Calculated properties

We ran LDA on the (100) surface of Ti₂Ni₂GeSi (space group Pmn2₁) (5.5 Å thick) and found that its surface energy is 2.78 J m-2.
When the (010) surface of TaNbW₂O₈ (space group Cmm2) (10.5 Å thick) is calculated with PBE (remark: doubtful: it includes the strain energy of another functional's geometry), the surface energy is 1.38 J m-2.
When the (001) surface of TaW₂ (space group Fmmm) (13.6 Å thick) is calculated with r2SCAN (remark: doubtful: it includes the strain energy of another functional's geometry), the surface energy is 3.51 J m-2.
We ran PET-OMat-S+D3(BJ) (machine-learned potential) on the (0001) surface of α-alumina (space group R3̄c) (6.6 Å thick) and found that its surface energy is 1.96 J m-2. Measurements on Al2O3 (R-3c) find a mean surface energy of 1 J/m² (from equilibrium with liquid nickel, sessile drop).
When the (110) surface of GeSiO₄ (space group I4₁md) (6.5 Å thick) is calculated with PBEsol, the surface energy is 1.10 J m-2.
We ran PET-MAD-S 1.6 (machine-learned potential) on the (001) surface of ReSTe (space group F4̄3m) (15.1 Å thick) and found that its surface energy is 0.59 J m-2.
We ran PBE on the (11-20) surface of VMoN2 (space group P-6m2) (6.9 Å film) (remark: doubtful: it includes the strain energy of another functional's geometry) and found that its surface energy is 2.39 J m-2.
We ran MACE-MPA-0 (machine-learned potential) on the (010) surface of copper germanium selenide (space group Cc) (17.6 Å thick) and found that its surface energy is 0.38 J m-2.
We ran LDA on the (010) surface of TiTaSi₄ (space group Amm2) (5.3 Å thick) (remark: doubtful: it includes the strain energy of another functional's geometry) and found that its surface energy is 2.36 J m-2.
When the (100) surface of Cr2AlAs (space group P21) (9.3 Å film) is calculated with SevenNet-l3i5 (machine-learned potential), the surface energy is 1.42 J m-2.
We ran TPSS on the (110) surface of NaI (space group Fm-3m) (11.3 Å film) (remark: doubtful: it includes the strain energy of another functional's geometry) and found that its surface energy is 0.19 J m-2.
We ran SevenNet-l3i5 (machine-learned potential) on the (112̄0) surface of MgZn₃O₄ (space group R3m) (4.8 Å thick) and found that its surface energy is 1.02 J m-2.
We ran r2SCAN on the (101) surface of IrCoSi₄ (space group P4/mmm) (9.6 Å thick) (remark: doubtful: the cell's symmetry or starting geometry may have kept it from a lower structure) and found that its surface energy is 1.37 J m-2.
We ran r2SCAN on the (001) surface of rock-salt silver chloride (space group Fm3̄m) (11.2 Å thick) (remark: doubtful: it includes the strain energy of another functional's geometry) and found that its surface energy is 0.24 J m-2.
We ran r2SCAN on the (11-20) surface of Al2CS (space group R3m) (6.9 Å film) (remark: doubtful: it includes the strain energy of another functional's geometry) and found that its surface energy is 1.33 J m-2.
We ran revPBE on the (001) surface of MnP-type nickel monosilicide (space group Pnma) (8.3 Å thick) (remark: doubtful: it includes the strain energy of another functional's geometry) and found that its surface energy is 1.94 J m-2.
When the (010) surface of Ga₂Al₃ (space group Immm) (6.2 Å thick) is calculated with PBEsol, the surface energy is 0.80 J m-2.
We ran CHGNet 0.3.0 (machine-learned potential) on the (110) surface of full-Heusler FeCo₂Si (3.9 Å thick) and found that its surface energy is 1.05 J m-2.
We ran LDA (VWN) on the (111) surface of palladium (4.5 Å thick) (remark: doubtful: it includes the strain energy of another functional's geometry) and found that its surface energy is 1.94 J m-2. As measured, Pd (fcc, Fm-3m) has a mean surface energy of 2.1 J/m².
When the (101̄0) surface of TiCoSi (space group P6̄2m) (10.4 Å thick) is calculated with MACE-MPA-0 (machine-learned potential), the surface energy is 2.70 J m-2.
We ran PET-OMat-S (machine-learned potential) on the (101̄0) surface of wurtzite gallium antimonide (14.9 Å thick) and found that its surface energy is 0.38 J m-2.
We ran LDA on the (112̄0) surface of Cd₂Zn₃S₃Se₂ (space group R3m) (8.0 Å thick) (remark: doubtful: it includes the strain energy of another functional's geometry) and found that its surface energy is 0.48 J m-2.
We ran PBEsol on the (101̄0) surface of PbCa₂F₆ (space group P3̄m1) (13.7 Å thick) and found that its surface energy is 0.59 J m-2.
We ran PBE+D3 on the (010) surface of BaSeS (space group Cc) (7.2 Å thick) (remark: doubtful: it includes the strain energy of another functional's geometry) and found that its surface energy is 0.67 J m-2.
When the (010) surface of AgAl₃ (space group C2/m) (4.4 Å thick) is calculated with EAM (force field), the surface energy is 1.16 J m-2.
When the (010) surface of GeSi2N4 (space group P21/m) (7.4 Å film) is calculated with PBE (remark: doubtful: it includes the strain energy of another functional's geometry), the surface energy is 2.40 J m-2.
We ran PBE on the (311) surface of nickel (11.4 Å thick) (remark: doubtful: it includes the strain energy of another functional's geometry) and found that its surface energy is 2.77 J m-2. As measured, Ni (Fm-3m) has a mean surface energy of 2.28 J/m² (crystal-vapor).
We ran r2SCAN on the (11-20) surface of HgMg3S2Se2 (space group P3m1) (6.2 Å film) and found that its surface energy is 0.49 J m-2.
We ran PET-OMAD-S (machine-learned potential) on the (11-20) surface of GaAlO3 (space group R-3) (7.3 Å film) and found that its surface energy is 1.72 J m-2.
We ran rev-vdW-DF2 on the (010) surface of PdNiGe₂ (space group P2₁/m) (7.0 Å thick) (remark: doubtful: it includes the strain energy of another functional's geometry) and found that its surface energy is 1.51 J m-2.
When the (11-20) surface of Sc3AlN4 (space group R-3m) (4.7 Å film) is calculated with PBE (remark: doubtful: it includes the strain energy of another functional's geometry), the surface energy is 2.88 J m-2.
When the (110) surface of AlN (space group F-43m) (9.3 Å film) is calculated with PBE+D3, the surface energy is 2.76 J m-2.